collision-limit rate theory on PW6B95-D3(BJ)//ωB97X-D3(BJ) predicts that the gas-phase ligand-exchange reaction TiCl4 + AlH3 → TiHCl3 + AlH2Cl (remark: not checked against measurements; no saddle was found, and the real rate may be far lower) has a common logarithm of an upper bound on the second-order rate coefficient in cm³ molecule⁻¹ s⁻¹ at 100 °C in the infinite-pressure limit of -9.6, a common logarithm of an upper bound on the second-order rate coefficient in cm³ molecule⁻¹ s⁻¹ at 200 °C in the infinite-pressure limit of -9.5, a common logarithm of an upper bound on the second-order rate coefficient in cm³ molecule⁻¹ s⁻¹ at 300 °C in the infinite-pressure limit of -9.4 and a common logarithm of an upper bound on the second-order rate coefficient in cm³ molecule⁻¹ s⁻¹ at 400 °C in the infinite-pressure limit of -9.3. collision theory for hard spheres 5 Å across predicts that the insertion TiCl4(g) + SiH2(g) → Ti(SiH2Cl)Cl3(g) (remark: not checked against measurements; no saddle was found, and the real rate may be far lower; may be far slower at low pressure) has a common logarithm of an upper bound on the second-order rate coefficient in cm³ molecule⁻¹ s⁻¹ at 100 °C in the infinite-pressure limit of -9.4, a common logarithm of an upper bound on the second-order rate coefficient in cm³ molecule⁻¹ s⁻¹ at 200 °C in the infinite-pressure limit of -9.3, a common logarithm of an upper bound on the second-order rate coefficient in cm³ molecule⁻¹ s⁻¹ at 300 °C in the infinite-pressure limit of -9.3 and a common logarithm of an upper bound on the second-order rate coefficient in cm³ molecule⁻¹ s⁻¹ at 400 °C in the infinite-pressure limit of -9.2. collision theory for hard spheres 5 Å across predicts that the gas-phase ligand exchange NiCl2 + Al(CH3)3 → Ni(CH3)Cl + Al(CH3)2Cl (remark: not checked against measurements; no saddle was found, and the real rate may be far lower; the pair may be trapped as a complex) has a common logarithm of an upper bound on the second-order rate coefficient in cm³ molecule⁻¹ s⁻¹ at 100 °C in the infinite-pressure limit of -9.5, a common logarithm of an upper bound on the second-order rate coefficient in cm³ molecule⁻¹ s⁻¹ at 200 °C in the infinite-pressure limit of -9.4, a common logarithm of an upper bound on the second-order rate coefficient in cm³ molecule⁻¹ s⁻¹ at 300 °C in the infinite-pressure limit of -9.4 and a common logarithm of an upper bound on the second-order rate coefficient in cm³ molecule⁻¹ s⁻¹ at 400 °C in the infinite-pressure limit of -9.4. collision theory for hard spheres 5 Å across predicts that the gas-phase ligand-exchange reaction Al(CH3)2Cl + Al(C2H5)3 → Al(C2H5)(CH3)2 + Al(C2H5)2Cl (remark: not checked against measurements; no saddle was found, and the real rate may be far lower) has a common logarithm of an upper bound on the second-order rate coefficient in cm³ molecule⁻¹ s⁻¹ at 100 °C in the infinite-pressure limit of -9.6, a common logarithm of an upper bound on the second-order rate coefficient in cm³ molecule⁻¹ s⁻¹ at 200 °C in the infinite-pressure limit of -9.6, a common logarithm of an upper bound on the second-order rate coefficient in cm³ molecule⁻¹ s⁻¹ at 300 °C in the infinite-pressure limit of -9.5 and a common logarithm of an upper bound on the second-order rate coefficient in cm³ molecule⁻¹ s⁻¹ at 400 °C in the infinite-pressure limit of -9.5. collision-limit rate theory on CCSD(T)//ωB97X-D3(BJ) gives ScCl3 + SiH3N(CH3)2 → Sc(N(CH3)2)Cl2 + SiH3Cl (ligand exchange, gas phase) (remark: not checked against measurements; no saddle was found, and the real rate may be far lower; the pair may be trapped as a complex) a common logarithm of an upper bound on the second-order rate coefficient in cm³ molecule⁻¹ s⁻¹ at 100 °C in the infinite-pressure limit of -15.4, a common logarithm of an upper bound on the second-order rate coefficient in cm³ molecule⁻¹ s⁻¹ at 200 °C in the infinite-pressure limit of -14.2, a common logarithm of an upper bound on the second-order rate coefficient in cm³ molecule⁻¹ s⁻¹ at 300 °C in the infinite-pressure limit of -13.4 and a common logarithm of an upper bound on the second-order rate coefficient in cm³ molecule⁻¹ s⁻¹ at 400 °C in the infinite-pressure limit of -12.9. collision theory for hard spheres 5 Å across predicts that the gas-phase oxidative addition MoCp(CO)(NO) + SiH4 → MoH(SiH3)Cp(CO)(NO) (remark: not checked against measurements; no saddle was found, and the real rate may be far lower; may be far slower at low pressure) has a common logarithm of an upper bound on the second-order rate coefficient in cm³ molecule⁻¹ s⁻¹ at 100 °C in the infinite-pressure limit of -9.4, a common logarithm of an upper bound on the second-order rate coefficient in cm³ molecule⁻¹ s⁻¹ at 200 °C in the infinite-pressure limit of -9.3, a common logarithm of an upper bound on the second-order rate coefficient in cm³ molecule⁻¹ s⁻¹ at 300 °C in the infinite-pressure limit of -9.3 and a common logarithm of an upper bound on the second-order rate coefficient in cm³ molecule⁻¹ s⁻¹ at 400 °C in the infinite-pressure limit of -9.3. collision-limit rate theory on r2SCAN-D4//ωB97X-D3(BJ) predicts that the gas-phase ligand exchange Cu(Me-amd) + Zn(C2H5)2 → Cu(C2H5) + Zn(Me-amd)(C2H5) (Me-amd: N,N'-dimethylacetamidinate) (remark: not checked against measurements; no saddle was found, and the real rate may be far lower; the pair may be trapped as a complex) has a common logarithm of an upper bound on the second-order rate coefficient in cm³ molecule⁻¹ s⁻¹ at 100 °C in the infinite-pressure limit of -9.6, a common logarithm of an upper bound on the second-order rate coefficient in cm³ molecule⁻¹ s⁻¹ at 200 °C in the infinite-pressure limit of -9.5, a common logarithm of an upper bound on the second-order rate coefficient in cm³ molecule⁻¹ s⁻¹ at 300 °C in the infinite-pressure limit of -9.5 and a common logarithm of an upper bound on the second-order rate coefficient in cm³ molecule⁻¹ s⁻¹ at 400 °C in the infinite-pressure limit of -9.4. collision-limit rate theory on r2SCAN-D4//ωB97X-D3(BJ) gives the gas-phase ligand exchange CoCl2 + Al(CH3)3 → Co(CH3)Cl + Al(CH3)2Cl (remark: not checked against measurements; no saddle was found, and the real rate may be far lower; the pair may be trapped as a complex) a common logarithm of an upper bound on the second-order rate coefficient in cm³ molecule⁻¹ s⁻¹ at 100 °C in the infinite-pressure limit of -9.5, a common logarithm of an upper bound on the second-order rate coefficient in cm³ molecule⁻¹ s⁻¹ at 200 °C in the infinite-pressure limit of -9.5, a common logarithm of an upper bound on the second-order rate coefficient in cm³ molecule⁻¹ s⁻¹ at 300 °C in the infinite-pressure limit of -9.4 and a common logarithm of an upper bound on the second-order rate coefficient in cm³ molecule⁻¹ s⁻¹ at 400 °C in the infinite-pressure limit of -9.4. collision-limit rate theory on PBE0-D3(BJ)//ωB97X-D3(BJ) predicts that the gas-phase ligand-exchange reaction CuI + BH3 → CuH + BH2I (remark: not checked against measurements; no saddle was found, and the real rate may be far lower; one step's saddle wasn't found in DFT) has a common logarithm of an upper bound on the second-order rate coefficient in cm³ molecule⁻¹ s⁻¹ at 100 °C in the infinite-pressure limit of -21.0, a common logarithm of an upper bound on the second-order rate coefficient in cm³ molecule⁻¹ s⁻¹ at 200 °C in the infinite-pressure limit of -18.4, a common logarithm of an upper bound on the second-order rate coefficient in cm³ molecule⁻¹ s⁻¹ at 300 °C in the infinite-pressure limit of -16.8 and a common logarithm of an upper bound on the second-order rate coefficient in cm³ molecule⁻¹ s⁻¹ at 400 °C in the infinite-pressure limit of -15.6. collision-limit rate theory on PW6B95-D3(BJ)//ωB97X-D3(BJ) gives the gas-phase ligand-exchange reaction NbI5 + BH3 → NbHI4 + BH2I (remark: not checked against measurements; no saddle was found, and the real rate may be far lower; one step's saddle wasn't found in DFT) a common logarithm of an upper bound on the second-order rate coefficient in cm³ molecule⁻¹ s⁻¹ at 100 °C in the infinite-pressure limit of -10.6, a common logarithm of an upper bound on the second-order rate coefficient in cm³ molecule⁻¹ s⁻¹ at 200 °C in the infinite-pressure limit of -10.1, a common logarithm of an upper bound on the second-order rate coefficient in cm³ molecule⁻¹ s⁻¹ at 300 °C in the infinite-pressure limit of -9.8 and a common logarithm of an upper bound on the second-order rate coefficient in cm³ molecule⁻¹ s⁻¹ at 400 °C in the infinite-pressure limit of -9.6. collision-limit rate theory on PBE0-D3(BJ)//ωB97X-D3(BJ) gives the gas-phase ligand exchange NbF5 + BH3 → NbHF4 + BH2F (remark: not checked against measurements; no saddle was found, and the real rate may be far lower) a common logarithm of an upper bound on the second-order rate coefficient in cm³ molecule⁻¹ s⁻¹ at 100 °C in the infinite-pressure limit of -9.6, a common logarithm of an upper bound on the second-order rate coefficient in cm³ molecule⁻¹ s⁻¹ at 200 °C in the infinite-pressure limit of -9.4, a common logarithm of an upper bound on the second-order rate coefficient in cm³ molecule⁻¹ s⁻¹ at 300 °C in the infinite-pressure limit of -9.3 and a common logarithm of an upper bound on the second-order rate coefficient in cm³ molecule⁻¹ s⁻¹ at 400 °C in the infinite-pressure limit of -9.2. collision-limit rate theory on PW6B95-D3(BJ)//ωB97X-D3(BJ) gives the gas-phase ligand-exchange reaction TiBr4 + AlCl3 → TiBr3Cl + AlBrCl2 (remark: not checked against measurements; no saddle was found, and the real rate may be far lower) a common logarithm of an upper bound on the second-order rate coefficient in cm³ molecule⁻¹ s⁻¹ at 100 °C in the infinite-pressure limit of -9.7, a common logarithm of an upper bound on the second-order rate coefficient in cm³ molecule⁻¹ s⁻¹ at 200 °C in the infinite-pressure limit of -9.6, a common logarithm of an upper bound on the second-order rate coefficient in cm³ molecule⁻¹ s⁻¹ at 300 °C in the infinite-pressure limit of -9.6 and a common logarithm of an upper bound on the second-order rate coefficient in cm³ molecule⁻¹ s⁻¹ at 400 °C in the infinite-pressure limit of -9.6.